First-principles data

The (150) surface of Ta3SiC [Cmcm] was studied in r2SCAN, where its specific surface energy equals 2.41 J/m^2. The (1 0 3) face of BeGa2S4 [I-42m] was studied in PBEsol, where its specific surface energy equals 0.57 J/m^2. Within r2SCAN, the (01-12) surface of Cu2Au [P-3m1] is found to have a specific surface energy of 1.06 J/m^2. Within r2SCAN, the (1 0 1) face of HfGeTe3 [Pnma] is found to have a specific surface energy of 0.07 J/m^2. The (1 1 1) face of Hf4NiGe4 [Pnma] (spin-unpolarized) was studied in PBEsol, where its specific surface energy equals 1.68 J/m^2. Within r2SCAN, the (1 0 0) face of PrFeGe3 [I4mm] is found to have a specific surface energy of 0.97 J/m^2. The (3 1 0) face of K3BiTe3 [P213] was studied in r²SCAN+rVV10, where its specific surface energy equals 0.33 J/m^2. Within r2SCAN, the (0 1 0) face of In3AsS2 [Immm] is found to have a specific surface energy of 0.32 J/m^2. Within r2SCAN, the (10-14) face of ordered Zr0.5Ti0.5N [R-3m] is found to have a specific surface energy of 1.50 J/m^2. The (10-10) surface of HfTiAl [P-3m1] was studied in r2SCAN, where its specific surface energy equals 2.11 J/m^2. The (110) surface of MgZnO2 [Pna21] was studied in r2SCAN, where its specific surface energy equals 1.32 J/m^2. Within r²SCAN+rVV10, the (1 0 2) face of CaMgO2 [Pmmn] is found to have a specific surface energy of 1.00 J/m^2.